Computed values

diffusion Monte Carlo on cohesion (with LDA's fixed nodes, against r²SCAN) gives orthorhombic SrSi6N8 (Imm2) a correction by diffusion Monte Carlo to the cohesive energy of 0.04 eV per atom.
diffusion Monte Carlo on cohesion (with LDA's fixed nodes, against r²SCAN) predicts that layered antiperovskite Li7O2Br3 (I4/mmm) has a correction by diffusion Monte Carlo to the cohesive energy of 0.08 eV per atom.
diffusion Monte Carlo on cohesion (with LDA's fixed nodes, against r²SCAN) gives orthorhombic MgB12C2 (Imma) a correction by diffusion Monte Carlo to the cohesive energy of -0.15 eV per atom.
diffusion Monte Carlo on cohesion (with LDA's fixed nodes, against r²SCAN) predicts that cubic Li9NS3 (Pm-3m) has a correction by diffusion Monte Carlo to the cohesive energy of 0.00 eV per atom.
diffusion Monte Carlo on cohesion (with LDA's fixed nodes, against r²SCAN+rVV10) predicts that tetragonal Al2SbP (I-42d) has a correction by diffusion Monte Carlo to the cohesive energy of -0.16 eV per atom.
diffusion Monte Carlo on cohesion (with LDA's fixed nodes, against r²SCAN+rVV10) gives rhombohedral Ba2PBr (R-3m) a correction by diffusion Monte Carlo to the cohesive energy of -0.23 eV per atom.
diffusion Monte Carlo on cohesion (with LDA's fixed nodes, against r²SCAN) predicts that orthorhombic Sr2OI2 (Ibam) has a correction by diffusion Monte Carlo to the cohesive energy of -0.01 eV per atom.
diffusion Monte Carlo on cohesion (with LDA's fixed nodes, against r²SCAN) gives wurtzite-derived Mg2PN3 a correction by diffusion Monte Carlo to the cohesive energy of -0.06 eV per atom.
diffusion Monte Carlo on cohesion (with LDA's fixed nodes, against r²SCAN+rVV10) predicts that monoclinic As2O3 (P2_1) has a correction by diffusion Monte Carlo to the cohesive energy of -0.09 eV per atom.
diffusion Monte Carlo on cohesion (with LDA's fixed nodes, against r²SCAN+rVV10) gives trigonal AlSiSe3 (P-31m) a correction by diffusion Monte Carlo to the cohesive energy of -0.12 eV per atom.
diffusion Monte Carlo on cohesion (with LDA's fixed nodes, against r²SCAN) gives hexagonal BN (P6_3/mmc) a correction by diffusion Monte Carlo to the cohesive energy of -0.05 eV per atom.
diffusion Monte Carlo on cohesion (with LDA's fixed nodes, against r²SCAN+rVV10) predicts that hexagonal Rb2NaP (P6_3/mmc) has a correction by diffusion Monte Carlo to the cohesive energy of -0.10 eV per atom.
diffusion Monte Carlo on cohesion (with LDA's fixed nodes, against r²SCAN) gives rhombohedral SrAl2As2O7 (R-3) a correction by diffusion Monte Carlo to the cohesive energy of 0.03 eV per atom.
diffusion Monte Carlo on cohesion (with LDA's fixed nodes, against r²SCAN) predicts that orthorhombic SiSe (Pnma) has a correction by diffusion Monte Carlo to the cohesive energy of -0.01 eV per atom.
diffusion Monte Carlo on cohesion (with LDA's fixed nodes, against r²SCAN) predicts that monoclinic NaSi2O4(OH) (C2/m) has a correction by diffusion Monte Carlo to the cohesive energy of -0.02 eV per atom.
diffusion Monte Carlo on cohesion (with LDA's fixed nodes, against r²SCAN+rVV10) predicts that As2Te2S (R-3m) has a correction by diffusion Monte Carlo to the cohesive energy of -0.22 eV per atom.
diffusion Monte Carlo on cohesion (with LDA's fixed nodes, against r²SCAN+rVV10) predicts that monoclinic Ba3S4I2 (C2/c) has a correction by diffusion Monte Carlo to the cohesive energy of -0.18 eV per atom.
diffusion Monte Carlo on cohesion (with LDA's fixed nodes, against r²SCAN+rVV10) gives rhombohedral ScSbTe3 (R3m) a correction by diffusion Monte Carlo to the cohesive energy of -0.14 eV per atom.
diffusion Monte Carlo on cohesion (with LDA's fixed nodes, against r²SCAN) predicts that rhombohedral Ba2SrTeO6 (R-3) has a correction by diffusion Monte Carlo to the cohesive energy of -0.17 eV per atom.
diffusion Monte Carlo on cohesion (with LDA's fixed nodes, against r²SCAN) gives orthorhombic CaSO4 (Pnma) a correction by diffusion Monte Carlo to the cohesive energy of -0.11 eV per atom.
diffusion Monte Carlo on cohesion (with LDA's fixed nodes, against r²SCAN) predicts that monoclinic C6H5N3 (P2_1/m) has a correction by diffusion Monte Carlo to the cohesive energy of 0.02 eV per atom.
diffusion Monte Carlo on cohesion (with LDA's fixed nodes, against r²SCAN+rVV10) gives monoclinic Y2NICl2 (C2/m) a correction by diffusion Monte Carlo to the cohesive energy of -0.03 eV per atom.
diffusion Monte Carlo on cohesion (with LDA's fixed nodes, against r²SCAN+rVV10) predicts that orthorhombic (SeOF3)(PF6) (Pnma) has a correction by diffusion Monte Carlo to the cohesive energy of -0.20 eV per atom.
diffusion Monte Carlo on cohesion (with LDA's fixed nodes, against r²SCAN) predicts that Ba(BrO3)2 (Fdd2) has a correction by diffusion Monte Carlo to the cohesive energy of -0.17 eV per atom.